The (11-20) facet of 2H-carborundum in P63mc, #186 (9.3 Å layer with hydrogen surface passivation) was studied in r2SCAN+D3(BJ) (remark: doubtful: it includes the strain energy of another functional's geometry), where its surface formation energy with respect to the bulk and H2 molecules equals 0.163 J/m². The (001) surface of diamond cubic Si in Fd-3m (5.5 Å film, hydrogen-capped) was studied in WC (remark: doubtful: it includes the strain energy of another functional's geometry), where its surface formation energy with respect to the bulk and H2 molecules equals 0.475 J/m².